Task: estimate the r²SCAN result for a neutral N vacancy in Zr2Re7N14 [Cmcm] (N-rich).
Answer: formation enthalpy 0.77 eV

Q: What does HSE give for ZnSnAsP [I2_12_12_1, orthorhombic]?
A: The calculated bandgap is 1.20 eV.

Q: What does r²SCAN give for GdAlO3 [Pnma, orthorhombic]?
A: The calculated bandgap is 4.09 eV.
As measured, GdAlO3 (orthorhombic, Pnma) has a band gap of 6.7 eV (film, IPE and XPS).

Task: estimate the the study of a defect (r2SCAN, along one configuration coordinate) result for Li_Mg in alpha-Mg3N2.
Answer: Huang-Rhys factor of the defect 6.6 and width of the acceptor-related luminescence band at room temperature 0.43 eV

Q: What does r²SCAN give for Ti4CuO2 (10-10) [P6_3/mmc, hexagonal]?
A: The surface formation energy is 1.62 J/m2.

Task: estimate the r2SCAN+U result for H_i in LiMoO2 [R-3m, rhombohedral].
Answer: binding energy of an extra hydrogen atom to the host lattice -1.86 eV, relaxation volume Ω_rel of an interstitial hydrogen atom 8.7 Å³ and net cell magnetic moment change ΔM for one added H atom 1 μ_B

Q: What does r2SCAN+D4 give for Sc4Se3SCl4 (010) [P2/c, monoclinic]?
A: The surface formation energy is 0.10 J/m2.

Task: estimate the HSE06+D3 result for InNHF [P-3m1, trigonal].
Answer: calculated bandgap 2.83 eV

Task: estimate the r2SCAN+rVV10, without spin-orbit coupling, averaged at 300 K, over all directions result for Y3AgSiSe7 [P6_3, hexagonal].
Answer: average hole effective mass 0.91 mₑ

Task: estimate the r2SCAN+D4 result for Li14Pt5B10C10 [R-3m, rhombohedral].
Answer: atomic volume 9.1 A^3/atom

Task: estimate the r2SCAN+rVV10 result for K2Pt3Sb3 [P6_3/mcm, hexagonal].
Answer: enthalpy of formation -0.21 eV atom⁻¹

Task: estimate the rev-vdW-DF2 result for PtSeCl [Pmmn, orthorhombic].
Answer: D_calc 7.68 g/cc, energy relative to competing phases -18 meV per atom and total DOS at the Fermi energy 0.24 per eV per atom

Task: estimate the r2SCAN+rVV10 result for KY3O4F2 (0001) [P-3m1, trigonal] (remark: may be polar).
Answer: surface formation energy 1.50 J/m2

Q: What does r²SCAN give for D019 Ni3Sn (11-20) (treated as non-magnetic)?
A: The surface formation energy is 1.75 J/m2.

Task: estimate the r²SCAN result for PtRhO4 [P2/m].
Answer: D_calc 9.48 g/cc, energy relative to competing phases 11 meV per atom, cohesive energy 4.53 eV atom⁻¹ and total DOS at the Fermi energy 0.37 per eV per atom

Q: What does r²SCAN give for Ni3Sb [Cmcm, orthorhombic] (remark: the magnetic order is undecided)?
A: The highest magnetic moment on any atom is 0.44 μ_B, the saturation magnetic polarisation Js is 0.17 T, the abs(P(EF)) is 26 % and the energy change from FM to the most stable non-FM ordering is 2 meV per magnetic atom.